{"formula": "Ti2CSn MAX phase(11-20) surface", "case": "7.9 Å thick layer", "xc": "r²SCAN", "calculated band gap [eV]": 0.00}
{"formula": "K1 Li6 Na1 O8 Pb2", "sg": "P1", "case": "silver incorporated on the lithium sublattice (site 5 of 6), on 1 of 12 sublattice sites", "xc": "PBE0", "remark": "doubtful", "calculated widest gap near the Fermi level [eV]": 2.936}
{"formula": "ZrPtGe2", "sg": "Pmn21", "xc": "r²SCAN", "density of states within about 0.4 eV of the Fermi level [states/eV per atom]": 0.378}
{"formula": "wurtzite AlN(10-10) surface", "case": "13.5 Å thick layer", "experiment": "bulk AlN (wurtzite, P63mc): band gap 6.3 eV (298 K)", "xc": "GGA-PBEsol", "calculated band gap [eV]": 2.74}
{"formula": "C3 Fe9 Ge1 In2", "sg": "P-3m1", "xc": "GGA-PBEsol", "volume [Å³/atom]": 10.8}
{"formula": "Bi1 Sb1 Se1 Te2", "sg": "C2/m", "xc": "PBE+D3(BJ)", "mean spacing of the layers [Å]": 9.837}
{"formula": "ordered WS1.5Se0.5", "sg": "Cm", "xc": "vdW-DF-cx", "calculated band gap [eV]": 0.84}
{"formula": "AgSe", "sg": "F-43m", "case": "(110) surface, 14.8 Å film", "xc": "GGA-PBE", "surface energy [J/m2]": 0.25}
{"formula": "bromellite (BeO)", "case": "(10-10)-oriented surface, 18.7 Å thick layer", "experiment": "BeO (P63mc): electron affinity 1.5 eV", "xc": "HSE06@PBE", "electron affinity [eV]": 1.07}
{"formula": "ordered CdS0.5Se0.5(11-20) surface", "sg": "P3m1", "case": "6.4 Å thick layer", "xc": "HSE06+D3(BJ)", "calculated smallest direct gap [eV]": 2.770}
{"formula": "wurtzite GaAs(11-20) surface", "sg": "P63mc", "case": "8.0 Å thick layer", "experiment": "GaAs (cubic, F-43m): electron affinity 4.07 eV", "xc": "PW91", "electron affinity [eV]": 3.87}
{"formula": "B1 Ga5 P6", "sg": "P3m1", "case": "neutral boron-on-gallium antisite (site 2 of 5), vs. pure elements, 36 atoms/cell", "xc": "r²SCAN", "formation energy [eV]": 0.86}
{"formula": "Co1 Cu5 S8", "sg": "R-3m", "xc": "TPSS", "remark": "doubtful: it includes the strain energy of another functional's geometry", "formation energy [eV/atom]": -0.06}
{"formula": "Ge2 Ni1 Pd1(100) surface", "sg": "Pmn21", "case": "3.5 Å thick layer", "xc": "GGA-PBEsol", "surface energy [J/m2]": 1.29}
{"formula": "monoclinic ZrO2(001) surface", "sg": "P21/c", "case": "5.2 Å thick layer", "xc": "GGA-PBEsol", "ionization potential [eV]": 7.13}
{"formula": "Zr2Rh", "sg": "I4/mcm", "case": "neutral Zr-on-Rh antisite, 24-atom cell", "xc": "AM05", "density of states within about 0.4 eV of the Fermi level [states/eV per atom]": 1.261}